First-principles data

compound & symmetry & case & method & remark & result \\
\hline
tetragonal Y$_{2}$BiO$_{2}$ & I4/mmm, No. 139 & ε_[100] = +3%, uniaxial & r²SCAN & doubtful: the k-mesh, or the interpolation on it, may be too coarse & energy difference ΔE with respect to the unstrained lattice 3.918 meV/atom; σ (uniaxial, tension positive) 2.440 GPa \\
triclinic CsSnGaF$_{6}$ & P1, No. 1 & ε_[001] = -1.2%, uniaxial & r²SCAN & doubtful & energy difference ΔE with respect to the unstrained lattice 0.113 meV/atom; σ (uniaxial, tension positive) -0.169 GPa \\
ZrAl2 & P6/mmm & -3% uniaxial strain along [1-100] & PET-MAD-S 1.6 (machine-learned potential) & - & energy difference ΔE with respect to the unstrained lattice 8.576 meV/atom; σ (uniaxial, tension positive) -5.339 GPa \\
tetragonal SnSi$_{6}$C & P$\bar{4}$2m, No. 111 & (001)-plane biaxial strain: +2.4% & MACE-MPA-0 (machine-learned potential) & - & energy difference ΔE with respect to the unstrained lattice 6.385 meV/atom; average of the two in-plane principal stresses (tension taken as positive) 2.277 GPa \\
CaClI & C2/m & +3% uniaxial strain along [001], other dimensions held & SevenNet-l3i5+D3(BJ) (machine-learned potential) & - & energy difference ΔE with respect to the unstrained lattice 2.798 meV/atom; σ (uniaxial, tension positive) 0.865 GPa \\
high-pressure clinoenstatite (magnesium metasilicate) & C2/c, No. 15 & (001)-plane biaxial strain: -1.5% & r²SCAN & - & energy difference ΔE with respect to the unstrained lattice 3.563 meV/atom; average of the two in-plane principal stresses (tension taken as positive) -3.923 GPa \\
ScGaN2 & R-3m & +1.6% uniaxial strain along [11-20] & r²SCAN & - & energy difference ΔE with respect to the unstrained lattice 2.267 meV/atom; σ (uniaxial, tension positive) 4.404 GPa \\
tetragonal TiCo$_{2}$Pt & P4/mmm, No. 123 & (001)-plane biaxial strain: -1.5% & EAM (force field) & doubtful: it relaxed to a cell whose proportions differ from the given one's by over 8% & energy difference ΔE with respect to the unstrained lattice 2.745 meV/atom; average of the two in-plane principal stresses (tension taken as positive) -2.265 GPa \\